Simulation summary

MoP (molybdenum monophosphide) (space group P-6m2, #187), Ag_{Mo} by PBEsol on r²SCAN geometries (remark: not checked against measurements) -> solution energy (against bulk Ag and bulk Mo) 3.31 eV
Sn_i in a-SiOCN:H (11% H), defect charge +1, E_F at mid-gap, mean over cells (lowest-energy site in each) by DD-PBE0 on r²SCAN geometries (remark: not checked against measurements; the glass is a bond-switching model) -> solution energy (against a free Sn atom) -0.90 eV
V2AlC (space group P63/mmc), Be on Al's site by RPBE on r²SCAN geometries (remark: not checked against measurements) -> solution energy (against bulk Be and bulk Al) 0.95 eV
TaN (tantalum(III) nitride) (space group P-62m, #189), Pd_{i} by PBEsol on r²SCAN geometries (remark: not checked against measurements; may not be converged with the cell's size; it pushes an atom of N off its site) -> solution energy (against bulk Pd) 7.57 eV
Mo2C (molybdenum hemicarbide) (space group Pbcn, #60), Li_{Mo}, rich limits from the elemental reference phases or the onset of spontaneous vacancy formation, neglecting secondary compound phases by optB86b-vdW on r²SCAN geometries (remark: not checked against measurements) -> solution energy (Mo-rich, Li from bulk Li) 0.80 eV, solution energy (C-rich, Li from bulk Li) 0.52 eV
an extra Ag atom in organosilicate glass (SiCOH) with CH2 as a quarter of its bridges, charge 0, mean over cells' lowest sites by DD-PBE0 on r²SCAN geometries (remark: not checked against measurements; the glass is a bond-switching model) -> solution energy (against a free Ag atom) 0.07 eV
NbAl3 (niobium trialuminide) (space group I4/mmm, #139), Cd_{Nb} by optB86b-vdW on r²SCAN geometries (remark: not checked against measurements) -> solution energy (against bulk Cd and bulk Nb) 3.34 eV
NiAl (space group Pm-3m), Sb on Al's site, rich limits set by the pure elements or spontaneous vacancies, ignoring other compounds by r²SCAN (remark: not checked against measurements) -> solution energy (Ni-rich, Sb from bulk Sb) 0.84 eV, solution energy (Al-rich, Sb from bulk Sb) 1.90 eV
HfB2 (hafnium diboride) (space group P6/mmm, #191), Y_{Hf} by PBEsol on r²SCAN geometries (remark: not checked against measurements; may not be converged with the cell's size) -> solution energy (against bulk Y and bulk Hf) 1.26 eV
Ti3SiC2 (titanium carbosilicide) (space group P6_3/mmc, #194), H trapped at a vacancy of Ti, Ti vacancy plus H, lowest of the inequivalent sites, 3 Ti in the first shell, one Si atom hopped from its own site onto an Ti site, vacancy formation energy included, H relative to H2 gas, removed Ti relative to pure Ti by RPBE on rescaled r²SCAN geometries (remark: not checked against measurements) -> solution energy (without zero-point energy) 3.98 eV, solution energy (with zero-point energy from r2SCAN) 4.05 eV
RhAl (rhodium aluminide) (space group Pm-3m, #221), I trapped at a vacancy of Al, I neighboring 8 Rh and 6 Al, vacancy creation included, reference states: I2(g) for added I, elemental aluminum for removed Al by r²SCAN (remark: not checked against measurements) -> solution energy (without zero-point energy) 7.17 eV, solution energy (with zero-point energy) 7.19 eV
W2C (tungsten hemicarbide) (space group P-31m, #162), Ir_{i} by r²SCAN (remark: not checked against measurements) -> solution energy (against bulk Ir) 4.84 eV